Boltzmann equation in r2SCAN, with B's mass set to 70 predicts that YCrB4 (Pbam) (temperature: 198, mass of: B, mass: 70.0) (remark: without scattering by electrons or spins) has a κL along b at 198 K (r2SCAN, phonon BTE, modified mass for one element) of 32.59 W m⁻¹ K⁻¹ and a c-axis lattice thermal conductivity at 198 K from the Boltzmann transport equation in r2SCAN with the atomic mass of one element altered of 31.88 W m⁻¹ K⁻¹.